At the HSE06 level, a C dangling bond with three Si neighbors and an added F atom near the polar 4H-SiC/SiO2 interface in model 3 (depth 0.9 Å in the 4H-SiC, SiO2 on C-face (000-1), interface 2) (remark: one site in one model; the site was built around H, so may be tight; a lower structure may be missing; not checked against measurements) shows an Eb(F) at constant q = 0 (vs. free F atom, Eb > 0 means bound) of 3.41 eV, a binding energy of F relative to the gas-phase atom (Fermi energy at the valence-band maximum of 4H-SiC, positive if favourable) of 3.41 eV, a F binding energy relative to the gas-phase atom (positive when bound, EF midway between the VBM and CBM of 4H-SiC) of 3.41 eV and a fluorine binding energy referenced to the isolated atom in the n-type limit (Fermi energy at the CBM of 4H-SiC, positive if favorable) of 2.24 eV.

According to r²SCAN-D4/SMD//B3LYP-D4 with no outer waters, [Fe(H2O)6]³⁺(aq) + C6H18N4(aq) ⇌ [Fe(C6H19N4)(OH)(H2O)2]³⁺(aq) + 3 H2O (ligand, in any protonation state: triethylenetetramine) (remark: the same calculation in ωB97M-V/SMD missed its lab check; the method's mean absolute error on like measurements is 10.1 log units) has a log10 of the complex formation constant at 25 °C of 37.4.

According to ωB97M-V//ωB97X-D3(BJ), gaseous SbCl3(py) (name: trichloro(pyridine)antimony) has a contribution of chlorine 3p atomic orbitals to the molecular orbital that loses an electron on vertical ionization of 39 %, a contribution of antimony 5s atomic orbitals to the molecular orbital that loses an electron on vertical ionization of 19 %, a contribution of antimony 5p atomic orbitals to the molecular orbital that loses an electron on vertical ionization of 18 %, a contribution of nitrogen 2p atomic orbitals to the molecular orbital that loses an electron on vertical ionization of 14 % and a root-mean-square (RMS) radius of the orbital from which the electron is removed in vertical ionization of 2.4 Å.

At the PBEsol on r²SCAN geometries level, a La dopant on an Al site (LaAl) in Al2Pt in Fm-3m (rich limits from the elemental reference phases or the onset of spontaneous vacancy formation, neglecting secondary compound phases) (remark: not checked against measurements; may not be converged with the cell's size) shows a dissolution energy of La from bulk La (Pt-rich) of 0.14 eV and a dissolution energy of La from bulk La (Al-rich) of 1.44 eV.

According to RPBE on r²SCAN geometries, Ca diffusing by the vacancy mechanism in TaN in P-6m2 (replacing tantalum, with a tantalum-site vacancy as its partner) (remark: not checked against measurements; a structure wasn't relaxed in its final electronic state; activation energies built on it missed their lab check) has an Em in the (001) plane of 3.71 eV, an upper bound on the migration barrier for three-dimensional diffusion of 4.06 eV and an energy of the highest solute–vacancy exchange transition state above the lowest-energy solute–vacancy pair of 1.07 eV.

According to r²SCAN, the Be-S pair (BeGa–SAs) in zinc-blende GaAs in F-43m (q = 0) (remark: such values missed their lab check; one k-point can split like atoms by about 0.3 eV) has an initial-state As 3d BE shift vs. the perfect crystal (avg. of 3 atoms, 2.9 Å from defect center) of -0.27 eV and an initial-state As 3d BE shift vs. the perfect crystal (avg. of 2 atoms, 5.0 Å from defect center) of 0.10 eV.

According to r²SCAN, the Pt-O complex (substitutional Pt and off-center substitutional O on two Ni sites) in NiSi in Pnma (MnP-type structure, 96-site supercell, pair separation 2.84 Å, ideal site separation 2.65 Å, 1 shared host neighbour(s), O coordinated by 3 Si) has a V_rel(pair) − ΣV_rel(isolated defects) of 0.2 Å^3, a greatest distance moved by a host atom of 0.31 Å, a q_Bader(Pt) of -1.57 e, a shortest platinum-silicon distance of 2.39 Å, a displacement of Pt from the ideal lattice site of 0.08 Å and a q_Bader(O) of -1.73 e.

According to HSE06, an As vacancy with added H near the interface of Al2O3 on InAs(001) terminated by In (2.0 Å deep in InAs, from interface 1 at its cation-terminated top (001) face bordering Al2O3) (remark: one site in one model; includes a wider rearrangement of the stack; the passivant doesn't stay bonded at the defect; its depth differs with its charge; not checked against measurements) has an Eb(H) at constant q = -2 (vs. free H atom, Eb > 0 means bound) of 4.04 eV.

At the HSE06 level, Sc on Ga's site next to interstitial N in wurtzite GaN in P63mc (charge +1, spin 1, about Cs symmetry, nucleus: Ga with 4 N at 1.92 to 1.96 Å, 4.51 Å from the atom with the most spin, mean of 2 alike) (remark: the isotropic part lacks core polarization) shows an isotropic hyperfine parameter a(⁶⁹Ga) of 5.94 MHz and an axial hyperfine coupling constant b of ⁶⁹Ga (with A∥ = a + 2b) of 0.91 MHz.

At the HISS level, In on Al's site in alpha-Al2O3 in R-3c (net spin 1 μB at charge -1 and 0 μB at charge -2) (remark: one charge is never the lowest (negative U); such values missed their lab check) shows a vertical electron photoionization energy of the defect in charge state -2 of 2.81 eV and a vertical emission energy for radiative hole capture at charge state -2 of 6.63 eV.

According to HSE06, Mn substituting for W next to O substituting for Se in free-standing single-layer 2H-WSe2 (remark: a hybrid suits the metal reservoir poorly; not checked against measurements) has a formation energy when neutral (from α-Mn, O2 gas, bcc W and solid Se) of 0.42 eV.

According to HSE06, the Hf-vacancy pair (HfLa–VO) in A-La2O3 (charge -2, spin 3/2, on the O site with 4 La at a mean 2.39 Å, about C3v symmetry, nucleus: O with 4 La at 2.35 to 2.48 Å, 5.89 Å from the atom with the most spin) (remark: the ground state is unsure) has a p-projected spin magnetization within the atom's PAW sphere of 0.003 electrons.